With optB88-vdW//PBE0-D3(BJ), we obtain for the gas-phase reaction Hf(N(CH3)2)4 → Hf(N(CH3)2)3 + N(CH3)2 (remark: not checked against measurements) an enthalpy change for the reaction at 298 K of 375.5 kJ/mol. Calculations on the vacancy–hydrogen complex (V(O)–H(i)) in monoclinic ZrO2 (charge -2, spin 1/2, on the O site with 4 Zr at a mean 2.21 Å, about C1 symmetry, nucleus: O with 4 Zr at 2.10 to 2.31 Å and 1 H at 2.27 Å, 4.05 Å from the atom with the most spin) with DD-PBE0 on HSE06 geometries yield an isotropic hyperfine parameter a for ¹⁷O of -2.60 MHz, an electron–nuclear dipolar coupling constant T for ¹⁷O (A∥ = A_iso + 2T) of -2.34 MHz and a Voronoi spin population of the atom of 0.032 electrons. With HSE, we obtain for a near-interfacial As DB site (backed by one In and two Ga) with hydrogen added to it in the Al2O3/In0.5Ga0.5As(110) heterostructure (1.0 Å into In0.5Ga0.5As from interface 2, the lower-side (110) In0.5Ga0.5As–Al2O3 interface) (remark: one site in one model; a lower structure may be missing; not checked against measurements) a binding energy (positive if bound) relative to interstitial H 8.0 Å into the In0.5Ga0.5As (Fermi level at the VBM of In0.5Ga0.5As) of 0.82 eV, a binding energy (positive if bound) relative to interstitial H 8.0 Å into the In0.5Ga0.5As (Fermi level at mid-gap of In0.5Ga0.5As) of 0.82 eV and a binding energy (positive if bound) relative to interstitial H 8.0 Å into the In0.5Ga0.5As (Fermi level at the CBM of In0.5Ga0.5As) of 0.82 eV. Calculations on the gas-phase dissociation ZnMe(hmds)⁺ → ZnMe⁺ + hmds (hmds: bis(trimethylsilyl)amido) with ωB97M-V//ωB97X-D3(BJ) (remark: not checked against measurements) yield an E_diss at 0 K of 3.39 eV. Calculations on a free-standing 0.67 nm thick (100) film of Mo3Si (space group Pm-3n) (5 atomic layers, both faces Mo/Si-terminated) with RPBE on rescaled r2SCAN geometries yield an electronic density of states at the Fermi energy, N(EF) of 0.878 states/(eV atom). With rev-vdW-DF2 on r2SCAN+rVV10 geometries, we obtain for K adatom on a free-standing 1H-WSe2 monolayer with two neighbouring V_Se2 column vacancies, top and bottom Se missing in each (remark: not checked against measurements) an Eb for penetration through the sheet, from the landing site of 2.38 eV. With HSE06 on r2SCAN geometries, we obtain for SnO2:F (P42/mnm, 3.12% of the O sublattice, [F] = 1.7×10²¹ cm⁻³) (without spin-orbit coupling, periodic arrangement of neutral dopant atoms, undoped bulk r2SCAN cell dimensions) (remark: not checked against measurements) a Fermi level relative to the conduction band minimum of the undoped host at the same electron concentration with a jellium background of 1.672 eV. With RPBE//rev-vdW-DF2, we obtain for the reaction Ni(CH2CHCH2)Cp(g) + 2 SiH4(g) → NiSi2(s) + CpH(g) + CH3CHCH2(g) + 3 H2(g) (remark: this method missed its lab check, putting depositions too far uphill) an electronic reaction energy ΔEr of -2.05 eV, a reaction Gibbs energy at 200 °C with all gaseous species at partial pressures of 1 bar of -3.13 eV, a reaction Gibbs energy at 300 °C with all gaseous species at partial pressures of 1 bar of -3.36 eV and a reaction Gibbs energy at 400 °C with all gaseous species at partial pressures of 1 bar of -3.59 eV. Calculations on the reaction Mo(CO)6 → Mo(CO)5* + CO on NH2/NH3-terminated AlN(0001), with NH2 on 3/4 and NH3 on 1/4 of the topmost Al atoms (1.00 nm² supercell, gas pressure 10 Pa) with transition-state theory on HSE06-D3(BJ)//r2SCAN+rVV10 (remark: r2SCAN+rVV10 missed its lab check on sticking probabilities; the polar slab has an unscreened field) yield a log10(net TOF / s⁻¹) at 150 °C, without competing reactions of -11.0, a log10(net TOF / s⁻¹) at 250 °C, without competing reactions of -8.8, a log10(net TOF / s⁻¹) at 350 °C, without competing reactions of -7.3 and a log10(net TOF / s⁻¹) at 450 °C, without competing reactions of -6.2. With transition-state theory on r2SCAN+rVV10 (no better than guessing on published processes), we obtain for the initial uptake of Co(CO)3(NO) with no inhibitor on pristine Cu(111) against a methylated amorphous SiO2 model of SiOCH bearing 2.8 Si-CH3 and 1.4 OH groups per nm² (precursor pressure of 10 Pa) (remark: this method missed its lab check on sticking probabilities; first steps on ideal surfaces, not a film's selectivity; one patch of a glass that a learned potential made; the slab may have a lower form; this approach missed its lab check on selectivity) an orders of magnitude by which uptake on Cu(111) is faster than on SiOCH at 150 °C of 16.6 and an orders of magnitude by which uptake on Cu(111) is faster than on SiOCH at 250 °C of 13.4. With optB88-vdW//rev-vdW-DF2, we obtain for the SiO_ads → O_ads + Si_ads step on the Si-terminated NbSi2(10-12) surface (remark: the same calculation in rev-vdW-DF2 missed its lab check; the surface itself rearranges) a forward barrier Ea,fwd, referenced to the adsorbed reactant of 0.26 eV and a transition-state energy relative to the gas-phase reactant of -2.39 eV. With PBEsol ΔSCF on r2SCAN+rVV10 geometries, we obtain for a surface Hf atom (bonded to 6 O, and to F of the adsorbate; 0.9 Å below the adsorbate-free surface's top heavy atom; one of 2 alike) beside intact adsorbed octafluorocyclobutane on bare m-HfO2(-111) surface (surface coverage 0.76 nm⁻²) (remark: its lab check passed, but had no case like this; its calibration, in a metal, may not carry over; less sure for a transition metal in a compound) a Hf 4f7/2 core-level binding energy (CLBE, from the surface's pre-adsorption vacuum level, aligned to one measured peak) of 21.21 eV. With r2SCAN molecular dynamics, we obtain for one impact of a neutral 6.8 eV Xe atom on bare (111) face of Pt (incident at 30° from the normal, on a line that passes 0.53 Å from Pt at the top and 0.58 Å from Pt 2.3 Å below the top, slab at 0 K, depths below the host's highest atom, negative above it) (remark: one trajectory, not a mean) a projectile–nearest-atom separation at 1.3 fs of 4.47 Å, a projectile–nearest-atom separation at 24 fs of 3.87 Å, a projectile–nearest-atom separation at 44.4 fs of 3.38 Å, a projectile–nearest-atom separation at 65 fs of 2.95 Å, a projectile–nearest-atom separation at 86.6 fs of 2.38 Å and a projectile–nearest-atom separation at 107.6 fs of 2.09 Å. Calculations on a Zr atom (bonded to 4 Cl, and to F and O of the surface) of intact adsorbed ZrCl4 on amorphous Al2O3 with 7.2 F per nm² (coverage 0.90 per nm²) with PBEsol ΔSCF on r2SCAN+rVV10 geometries (remark: its lab check passed, but had no case like this; one small patch, and a learned potential made the glass; the surface is metastable, as it has a lower form; its calibration, in a metal, may not carry over; a bond of the surface opens; less sure for a transition metal in a compound) yield a Zr 3d5/2 core-level binding energy (CLBE, from the surface's pre-adsorption vacuum level, aligned to one measured peak) of 188.36 eV. With LAK, we obtain for AlTi4N3 MAX phase (after r2SCAN structural relaxation) a G/A (ballistic) across (0001) of 0.143 ×10¹⁵ S/m², a G/A (ballistic) across (10-10) of 0.144 ×10¹⁵ S/m², a G/A (ballistic) across (11-20) of 0.144 ×10¹⁵ S/m² and a G/A (ballistic) across (10-11) of 0.144 ×10¹⁵ S/m². With PBEsol (partly with r2SCAN force constants) + T-matrix and Boltzmann transport, we obtain for zirconium replacing gallium (ZrGa) in alpha-Ga2O3 (defect charge +1, conc. 1E20 cm-3, temp. 300 K, relaxation-time approx., w/o free-carrier scattering) (remark: the same calculation in r2SCAN missed its lab check on dopants that give free carriers; the defect's scattering is probably a little low) a frequency below which phonons contribute 50% of κL of 2.4 THz and a phonon mean free path at 50% cumulative thermal conductivity of 62 nm. Calculations on the gas-phase ligand exchange InCp + Al(CH3)3 → In(CH3) + Al(CH3)2Cp with PW6B95-D3(BJ)//ωB97X-D3(BJ) (remark: not checked against measurements; the saddle lies below the separated products; a lower saddle may exist) yield an enthalpy of the singlet transition state relative to the separated reactants at 298 K of 82.9 kJ/mol. Calculations on the Σ15 (5-12)[11-2] symmetric tilt grain boundary in rock-salt MgO with HSE (remark: not checked against measurements) yield a grain-boundary energy, γGB of 2.219 J m⁻². With HSE, we obtain for carbon replacing silicon (CSi) in β-Si3N4 (space group P63/m, #176) (charge -1, spin 1/2, about C1 symmetry, nucleus: N with 2 Si at 1.62 to 1.63 Å, 2.43 Å from the atom with the most spin) (remark: this charge is never the stable one) an isotropic ¹⁴N hfcc of 21.1 MHz, a ¹⁴N dipolar HFCC A_dip (A∥ = A_iso + 2A_dip) of 1.80 MHz, a ¹⁴N quadrupole coupling constant e²qQ/h of 0.88 MHz, an EFG asymmetry parameter η of 0.66, a Voronoi spin population of the atom of 0.042 electrons and a s-orbital spin population in the atom's PAW sphere of 0.007 electrons. With rev-vdW-DF2, we obtain for the reaction RhCp(CO)2* → RhCp(CO)* + CO* on Rh(111) precovered with 1.9 (Cp) per nm² (simulation cell of 1.57 nm² in the surface plane) a r(Rh···C) of the scissile bond in the transition structure of 2.58 Å, an imaginary frequency of the transition state (magnitude, rigid slab) of 114 cm-1, a net Bader charge on the adsorbate in the activated complex of -0.31 e and a ZPE correction to Ea,fwd of -0.01 eV. Calculations on a Zn atom (with a share of the trapped electrons; neighbours O at 1.95, 1.98 and 1.98 Å; nearest metal Zn at 2.59 Å; 2.32 Å from the defect) at interstitial H (charge -1; as a hydroxyl; nearest metals Zn at 2.3 Å, Zn at 2.4 Å, Ga at 2.6 Å, Ga at 2.6 Å and Ga at 2.9 Å) in amorphous Ga-Zn oxide (Ga:Zn = 1:2) with r²SCAN (remark: not checked against measurements; a learned potential made the glass; metals trap two of the electrons, and in HSE06 such forms are almost never as stable as charge +1; without the cell's charged background, about 0.2 eV higher per unit of positive charge; with the core hole its sign may differ) yield a Zn 1s XPS binding energy shift (initial-state approximation) referenced to the mean of all Zn sites in the defect-free film of 0.82 eV and a Zn 1s BE shift (initial state only, same atom, defective minus pristine) of 0.64 eV. With HSE06 ΔSCF on r2SCAN+rVV10 geometries, we obtain for a Cl atom (bonded to Mo, and to Zn of the surface) of intact adsorbed MoO2Cl2 on bare amorphous InGaZnO4 (coverage 0.86 per nm²) (remark: not checked against measurements; one small patch, and a learned potential made the glass; partly dissociated, with a bond stretched by over 18%; at best metastable, as a reacted form is lower) a Cl 2p3/2 core-level shift with respect to Mo-bound Cl in gaseous MoO2Cl2 of -1.12 eV. With DLPNO-CCSD(T)/CBS//B3LYP-D4 plus ωB97M-V/SMD solvation, we obtain for the conversion of NH2OH + Hf(OH)3(OHf(OH)3) to Hf(OH)3(ONH2) + Hf(OH)4 in water (undissociated solutes at 1 mol L⁻¹ in pure water, no explicit solvent molecules) (remark: checked against only a few measurements) a reaction free energy at 25 °C of -6.1 kJ/mol. With r2SCAN with semicore states, we obtain for an O atom (bonded to 3 In and 1 Ga at 1.88 to 2.28 Å) in amorphous In-Ga-Zn oxide (In:Ga:Zn = 3:1:2) (defect-free, quenched sample 1) (remark: such values missed their lab check; a learned potential made the glass) a nuclear quadrupole coupling constant C_Q of ¹⁷O of -2.95 MHz. With ωB97X-D3(BJ), we obtain for gaseous Nb(SiH3)Cl4⁺ (doublet, rearranged, cation of: tetrachloro(silyl)niobium) a Hirshfeld partial charge on niobium of 0.75 e, a lowest Hirshfeld (stockholder) charge at any one chlorine centre of -0.09 e, a maximum Hirshfeld atomic charge q_max(Cl) of 0.05 e, an unpaired spin population on niobium from Hirshfeld analysis of 0.80, a lowest Hirshfeld spin population on a single Cl atom of 0.02 and a highest Hirshfeld atomic spin density on any Cl atom of 0.11. With ωB97M-V//ωB97X-D3(BJ), we obtain for the reaction ZnI2(g) + e⁻ → ZnI⁺(g) + I⁻(g) + e⁻ (remark: not checked against measurements) a thermochemical reaction threshold ΔE(0 K) of 8.48 eV. Calculations on one NH3 molecule on free-standing monolayer h-BN with a triangular nine-atom hole (six B and three N) whose 9 rim atoms each carry one H (at the vdW adsorption minimum) with r2SCAN+rVV10 yield a shortest distance from the molecule's H to the sheet's H of 2.36 Å, a longest N-H bond length in the molecule of 1.020 Å, a maximum displacement of the membrane atoms of 0.23 Å and a net magnetic moment of 0.00 μ_B. With HSE, we obtain for the W_S substitution with a neighbouring V_S on the far side of free-standing 1L 2H-WS2 (remark: such values missed their lab check) a (0/−) level relative to the valence band maximum of 2.03 eV, a (0/−) level's depth below the conduction band minimum of 0.33 eV and a defect level ε(0/-1) with respect to the vacuum level of -4.08 eV. Calculations on an In atom (bonded to 6 O at 2.12 to 2.30 Å) in amorphous 1:1:2 indium-gallium-zinc oxide (quenched sample no. 6, free of defects) with r2SCAN with semicore states (remark: such values missed their lab check, which had only other elements; a learned potential made the glass) yield a ¹¹⁵In NQCC (C_Q) of -144 MHz. With GGA-PBEsol, we obtain for polar orthorhombic (Pca21) HfO2 with Al on 3.12% of the cation sites and Ta on 3.12% of the cation sites (0 GPa, Hf30AlTaO64 quasirandom supercell, single configuration, single domain, 1-axis on the long axis, 3-axis on the polarization vector as defined from cubic fluorite) (remark: not checked against measurements) a piezoelectric coefficient e33 of -1.42 C/m2, a piezoelectric coefficient e31 of -1.90 C/m2, a piezoelectric coefficient e32 of -1.51 C/m2, a piezoelectric coefficient e15 of -0.31 C/m2 and a piezoelectric coefficient e24 of 0.69 C/m2. With DD-r2SCAN, we obtain for nitrogen replacing oxygen (NO) in cubic Sc2O3 (space group Ia-3, #206) (ground-state structure at each charge state q) (remark: the supercell may bias an open shell's anisotropy; not checked against measurements) a lowest of the three principal elastic dipole components, charge +2, Fermi level pinned to the VBM (positive = lattice dilation) of -0.2 eV, an intermediate principal double-force moment of the defect (elastic dipole, positive = expansive), charge +2, Fermi level at the top of the valence band of 6.0 eV and a highest principal component of the elastic dipole tensor, P_max (charge state +2, Fermi level at the valence band maximum, positive for expansion of the host) of 12.9 eV. Calculations on a C atom (bonded to 3 H and C; one of 8 alike) of intact adsorbed Hf(OiPr)4 on α-cristobalite SiO2(101) with 4.9 Q³ silanols/nm² (surface coverage 0.61 nm⁻²) with PBEsol ΔSCF on r2SCAN+rVV10 geometries (remark: its lab check passed, but had no case like this; at best metastable, as a reacted form is lower) yield a C 1s core-level binding energy (CLBE, from the surface's pre-adsorption vacuum level, aligned to one measured peak) of 289.96 eV.